DFT results

Al₃Ag₃Co₂ (P4/mmm), at p = 10 GPa; DFT (PBEsol); lattice constant a: 2.957 Å; lattice constant c: 12.03 Å; density: 8.245 g/cm³; mean distance to the nearest neighbour: 2.494 Å; shortest distance from Al to its first shell of neighbours: 2.357 Å; longest distance from Al to its first shell of neighbours: 3.210 Å